First-principles data

clean Cu(111) surface, surface Cu atom (bonded to 9 Cu, and to In of the adsorbate; 0.1 Å below the adsorbate-free surface's top heavy atom; one of 3 alike) beside intact adsorbed InCl3, coverage 1.14 per nm² by r2SCAN ΔSCF on r2SCAN+rVV10 geometries (remark: its lab check passed, but had no case like this; at best metastable, as a reacted form is lower) -> core-level Cu 2p3/2 binding energy (from the Fermi level, calibrated to one measured line) 932.84 eV, core-level Cu 2p3/2 binding-energy shift (relative to the substrate's own line) 0.04 eV, initial-state part of the Cu 2p3/2 shift (relative to the substrate's own line) -0.06 eV, final-state (screening) part of the Cu 2p3/2 shift (relative to the substrate's own line) 0.10 eV
pristine Cu2O (111) facet, surface Cu atom (bonded to H and O, and to C of the adsorbate; 0.6 Å below the adsorbate-free surface's top heavy atom) beside reacted AlEt3 (split into C4H10Al (on Cu and O) and C2H5O (with O from the slab, with no bond to the surface)), coverage 0.81 per nm² by PBEsol ΔSCF on r2SCAN+rVV10 geometries (remark: its lab check passed, but had no case like this; another termination may be more stable; the surface is metastable, as it has a lower form; its calibration, in a metal, may not carry over; other products may be lower; less sure for a transition metal in a compound) -> core-level Cu 2p3/2 binding energy (from the vacuum level of the adsorbate-free surface, calibrated to one measured line) 937.97 eV